Computed values

| crystal | symmetry | system | functional | result |
|---|---|---|---|---|
| triclinic C10H12Br2CuN4O2 | P-1 | 2 GPa | HSE06+D3(BJ) | largest local spin magnetic moment μ_spin 0.639 μ_B |
| monoclinic C14H24N2NiO15P4 | C2/c | 2 GPa | mBEEF | largest local spin magnetic moment μ_spin 1.677 μ_B |
| orthorhombic U3O8 | Cmmm | starting from the C222 structure | HSE12s | largest local spin magnetic moment μ_spin 0.850 μ_B |
| tetragonal PrTiGe | P4/nmm | +0.8% biaxial strain parallel to (100) | DFT (PBEsol) | largest local spin magnetic moment μ_spin 2.063 μ_B; strain energy per atom -6.525 meV atom⁻¹; mean biaxial stress (tension positive) 0.918 GPa |